DFT results

SiH4 adsorbed on Si-terminated MnP-type RhSi(011) (axes b < a < c) precovered with 12.6 Si per nm², 1.58 nm² of surface per periodic cell
functional: rev-vdW-DF2
remark: the search may have missed a lower arrangement of the layer
r(Si–H) within the adsorbate: 1.49 Å